crystal  symmetry  method  remark  net magnetization [μB/atom]
rubidium iron telluride Rb₂FeTe₂  Ibam  DFT-r2SCAN  -  0.00
KLuP₂S₆  P-1  DFT-r2SCAN  -  0.00
Ta₃Nb₄V intermetallic  Im-3m  DFT-r2SCAN  -  0.00
LiBa₂Pt₃ intermetallic  R-3m  rev-vdW-DF2  -  0.00
mercury(II) bromide iodide  Cmc2₁  DFT-r2SCAN  -  0.00
KHg₂ intermetallic  Imma  DFT-r2SCAN  -  0.00
manganese niobium vanadium oxide Mn₂NbVO₆  R3  DFT-r2SCAN  -  0.00
potassium molybdenum rhenium oxide K₅Mo₃Re₈O₃₁  Amm2  DFT-r2SCAN  the magnetic order is undecided  0.03
potassium lithium manganese fluoride KLi₂MnF₆  R-3  r²SCAN+U  the magnetic order is undecided  0.40
Li2CrO4  Fd-3m  DFT-PBEsol  -  0.00
cesium chromium fluoride Cs₂CrF₄  P4/mmm  r²SCAN+U  -  0.00
NbBe₁₂ intermetallic  I4/mmm  DFT-r2SCAN  -  0.00
rhenium gallium silicide ReGaSi  P3₂12  DFT-r2SCAN  -  0.00
cobalt tin antimonide CoSnSb  Pmn2₁  DFT-r2SCAN  -  0.00
IOTl₃  P6₃/mmc  r²SCAN+rVV10  -  0.00
magnesium aluminum oxide Mg₂Al₂O₅  Pna2₁  DFT-r2SCAN  -  0.00